## Co-Ni-Cu compound Co6Ni3Cu [Amm2], (0 1 0) facet, 12.3 Å thick layer
r²SCAN results
net magnetization: 1.4 μB/atom

## scandium polonide [P63/mmc], (11-20) facet, 4.0 Å thick layer
GGA-PBEsol results
work function φ: 3.7 eV

## ZrWMo2S8 (zirconium tungsten molybdenum sulfide) [P-6m2], V_S^× defect (site 4 of 4), 36-atom simulation cell
r2SCAN+rVV10 results
electronic density of states near the Fermi level (within about 0.4 eV): 0.191 states/eV per atom

## FeCoNi3 [R3m], (11-20) surface, 4.9 Å film
DFT-LDA results
remark: doubtful: it includes the strain energy of another functional's geometry
surface energy per unit area: 3.4 J/m^2

## Hf2PtSi2 (hafnium platinum silicide) [P4/mbm]
DFT-LDA results
remark: doubtful: it includes the strain energy of another functional's geometry
ΔH_f: -1.0 eV per atom

## Co-Al-Ga compound Co6Al7Ga [Pm]
MACE-MPA-0 (machine-learned potential) results
cell volume per atom: 13 Å³ per atom

## Y-Au-Al compound Y4Au3Al [Pmm2], Au_Y^× defect (next to 4 Al and 3 Au), 32-atom simulation cell
HSE results
electronic density of states near the Fermi level (within about 0.4 eV): 0.627 states/eV per atom

## Ti3V2C5 (titanium vanadium carbide) [C2/m], neutral vanadium on the Ti site (site 2 of 2), 30-atom supercell, elemental reference states
PET-OMAD-S (machine-learned potential) results
formation energy E_f: 0.8 eV

## LaRh6Se8 [R-3], B substituting for Se (3-fold site), 1 in 16
r2SCAN-L results
remark: doubtful: it includes the strain energy of another functional's geometry
ΔE_sub: 1.9 eV

## lithium aluminum diselenide [I-42d], (1 1 0) facet, 6.2 Å thick layer
DFT-LDA results
EA: 3.8 eV

## W4MoS7Se3 [Cm], sheet, 2 ML
HSEsol+SOC results
theoretical lowest direct bandgap: 1.742 eV

## IrAlF6 [R-3], neutral Al vacancy, 32-atom cell
r2SCAN+D3(BJ) results
net spin magnetic moment per cell: 3 Bohr magnetons
maximum atom-resolved spin moment: 0.514 Bohr magnetons

## MnCr2TeO8 [Cmmm], neutral O vacancy (next to 1 Cr, 1 Mn and 1 Te), 24-atom cell
GGA-PBEsol results
remark: not the ground state
mean outward relaxation of the nearest neighbours around the defect: 0.022 Å
largest atomic shift in the host crystal: 0.260 Å

## In5N3P2 [R3m], V_P^× defect (site 1 of 2), 30-atom simulation cell
r²SCAN results
mean outward relaxation of the nearest neighbours around the defect: -0.206 Å
largest atomic shift in the host crystal: 0.350 Å

## Ta3Nb3W2C4 [P3m1], P substituting for C (next to 3 Nb and 3 W), 1 in 16
r²SCAN results
ΔE_sub: 1.8 eV

## Hf4C2AsTe [P-6m2]
r²SCAN results
electronic density of states near the Fermi level (within about 0.4 eV): 0.293 states/eV per atom

## Sc-Ni-Ga compound ScNi2Ga [Fm-3m], V_Sc^× defect, 32-atom simulation cell
optPBE-vdW results
electronic density of states near the Fermi level (within about 0.4 eV): 0.743 states/eV per atom

## In4AlPSb4 [R3m], P_In^× defect (site 2 of 4), 30-atom simulation cell
r²SCAN results
mean outward relaxation of the nearest neighbours around the defect: -0.096 Å
largest atomic shift in the host crystal: 0.305 Å

## Cu2HgSiS4 [Pmn21], Mo substituting for Si, 1 in 4
DD-r2SCANH results
theoretical largest E_g near the Fermi energy: 1.264 eV
theoretical E_LUMO − E_HOMO: 1.264 eV
net spin magnetic moment per cell: 2 Bohr magnetons
maximum atom-resolved spin moment: 1.295 Bohr magnetons

## Hf-Rh-Sn compound HfRhSn [P-62c], Sn_Rh^× defect (10-fold site), 36-atom simulation cell
GGA-PBEsol results
electronic density of states near the Fermi level (within about 0.4 eV): 0.416 states/eV per atom

## HfTiSnS6 (hafnium titanium tin sulfide) [Cm]
r²SCAN results
remark: doubtful: it includes the strain energy of another functional's geometry
ΔH_f: -1.2 eV per atom

## Zn-Al compound Zn3Al5 [R-3m]
MACE-MPA-0 (machine-learned potential) results
Hill-averaged shear modulus G_H: 16.90 GPa
Young's modulus (Voigt–Reuss–Hill average): 46.98 GPa
elastic stiffness c11: 89.78 GPa
elastic stiffness c12: 56.82 GPa
elastic stiffness c13: 64.61 GPa
elastic stiffness c33: 87.11 GPa

## bismuth trisulfide [P-1], V_S^× defect (2-fold site), 30-atom simulation cell
DD-RSH-CAM results
theoretical E_LUMO − E_HOMO: 0.635 eV

## Sr4TiCoO8 [Cmmm], neutral O interstitial, 28-atom cell
ωB97X results
remark: doubtful
net spin magnetic moment per cell: 2 Bohr magnetons

## CdHg4Zn3Te8 (cadmium mercury zinc telluride) [Cmm2], Hg_i^× defect, 32-atom simulation cell
DFT-LDA results
maximum atom-resolved spin moment: 0.000 Bohr magnetons

## Mg4N2HF [Imma]
WC results
theoretical E_gap: 1.5 eV

## Pd7CuAs2 (palladium copper arsenide) [I4/mmm], Si_As defect, substituted fraction x = 1/6
r2SCAN+SOC results
electronic density of states near the Fermi level (within about 0.4 eV): 0.446 states/eV per atom

## Ta2CN [P-6m2], (11-20) facet, 8.9 Å thick layer
GGA-PBEsol results
electronic density of states near the Fermi level (within about 0.2 eV): 0.525 states/eV per atom

## Ba-Pd-Au compound Ba3Pd4Au4 [I-42m], Au_Pd^× defect, 33-atom supercell, elemental reference states
r²SCAN results
remark: doubtful: it includes the strain energy of another functional's geometry
formation energy E_f: 0.0 eV

## Sc-Hf-Ru compound Sc4HfRu [P4/mmm], (1 1 0) facet, 9.0 Å thick layer
r2SCAN+SOC results
remark: doubtful: it includes the strain energy of another functional's geometry
surface energy per unit area: 1.5 J/m^2

## CrRh3 [Pm-3m], (311) surface, 5.6 Å film
r²SCAN results
remark: doubtful: it includes the strain energy of another functional's geometry
surface energy per unit area: 2.6 J/m^2

## Cu4Hg2Si2Te3S5 [Pm]
PET-MAD-S 1.6+D3(BJ) (machine-learned potential) results
cell volume per atom: 22 Å³ per atom